perovskite SrTiO3:Ba (3 Ba_Sr per 8 f.u.) (one special quasirandom structure, stress-free) was studied in HSE06 on r²SCAN+rVV10 geometries (remark: not checked against measurements), where its total energy relative to the perovskite end members (0.625 SrTiO3 + 0.375 BaTiO3) equals 17.2 meV per formula unit.